## Y3CuSiS7 (P63), Si on Cu's site
r²SCAN with HSE06 band edges results
remark: further charges may be stable
(+2/+3) charge transition level above the VBM: 0.94 eV
(+2/+3) charge transition level below the CBM: 1.81 eV
(+1/+2) charge transition level above the VBM: 1.60 eV
(+1/+2) charge transition level below the CBM: 1.15 eV
(-1/+1) charge transition level above the VBM: 2.58 eV
(-1/+1) charge transition level below the CBM: 0.17 eV

## Al4CO4 (Cmc21, orthorhombic), O vacancy, site 4a at 0 0.2 0.84, in the growth that favours it most
r²SCAN with HSE06 band edges results
formation energy (charge +2, Fermi level at VBM): -2.79 eV
formation energy (charge +1, Fermi level at VBM): -0.85 eV
formation energy (charge 0, Fermi level at VBM): 1.41 eV
formation energy (charge -1, Fermi level at VBM): 6.51 eV
formation energy (charge -2, Fermi level at VBM): 12.62 eV

## TmNi4Cd(100) surface (F-43m, cubic), top layer a half-occupied layer of Cd, then 2 Ni
DFT (r2SCAN) results
mean of the two principal surface stresses (tension positive): 1.5 N/m

## Mn2Fe21B6 (Fm-3m), (100) surface, ending in 2 Mn over B and, on the other side, ending in B over 4 Fe
DFT (r2SCAN) results
mean surface energy γ: 2.62 J/m2
directionally averaged mean tensile surface stress f: 2.2 N/m